Q: What does GGA-PBE give for orthorhombic NbTi2SnO8 (space group No. 44)?
A: The density is 5.203 g/cm³, the average nearest-neighbour interatomic distance is 1.997 angstrom, the unit-cell parameter a is 6.690 angstrom, the b-axis length is 6.764 angstrom, the unit cell dimension c is 6.142 angstrom and the average distance from the Nb site to its 6 nearest neighbors is 2.017 angstrom.

Task: estimate the r2SCAN meta-GGA result for Ru4SnSi3 (space group R3).
Answer: density 8.887 g/cm³, average nearest-neighbour interatomic distance 2.438 angstrom, unit-cell parameter a 6.748 angstrom, unit cell dimension c 8.632 angstrom and average distance from the Sn site to its 13 nearest neighbors 2.819 angstrom

Q: What does r2SCAN meta-GGA give for rock-salt barium selenide (space group No. 225)?
A: The density is 4.896 g/cm³, the average nearest-neighbour interatomic distance is 3.322 angstrom, the unit-cell parameter a is 6.645 angstrom and the average distance from the Se site to its 6 nearest neighbors is 3.322 angstrom.
In the lab, it shows a density of 5.02 g/cm³ (B1) and a = 6.62 Å (rock-salt).

Q: What does r2SCAN+rVV10 give for trigonal Ge2ScInS5 (space group No. 156)?
A: The density is 3.909 g/cm³, the average nearest-neighbour interatomic distance is 2.526 angstrom, the unit-cell parameter a is 3.715 angstrom, the unit cell dimension c is 33.07 angstrom and the average distance from the Sc site to its 6 nearest neighbors is 2.607 angstrom.